Calculated properties

Formula; System; Theory; Remark; ²⁹Si isotropic hyperfine coupling constant [MHz]; ²⁹Si dipolar hyperfine coupling T (A∥ = a_iso + 2T) [MHz]
4H-SiC; S–Be defect pair (S_C–Be_Si), 4H polytype, charge +1, spin 1/2, on the hexagonal site of Si and the quasi-cubic site of C, about C1 symmetry, nucleus: Si with 4 C at 1.87 to 1.89 Å, 1.87 Å from the atom with the most spin, the lower in isotropic coupling's size of 2 such; DD-PBE0 on HSE06 geometries; the isotropic part lacks core polarization; 20.4; 0.45
Si; Ag substitutional, charge +1, spin 1, about Cs symmetry, nucleus: Si with 4 Si at 2.35 to 2.36 Å, 6.79 Å from the atom with the most spin, mean of 5 alike; DD-PBE0 on HSE06 geometries; "the ground state is unsure; the isotropic part lacks core polarization"; -7.85; -2.20